Calculated properties

PBE run on GaAuSeTe (space group P4/mmm) finished: DOS near E_F (about ±0.2 eV) = 0.392 states/eV per atom, mean Fermi speed = 9.995 10⁵ m/s
PBEsol run on NiPd5Ge3 (space group Amm2), under biaxial strain of -2.4% in the (001) plane, other dimensions fixed finished: DOS near E_F (about ±0.2 eV) = 0.221 states/eV per atom, E_strain = 21.62 meV per atom, mean in-plane stress (negative in compression) = -10.69 GPa